## tetragonal BaTiO3 (P4mm), La on Ti's site
DD-RSH-CAM results
remark: the perfect host is probably unstable at 0 K
distance from the La atom to its nearest neighbour, O (charge +1): 2.26 Å
displacement of the La atom from the lattice site (charge +1): 0.17 Å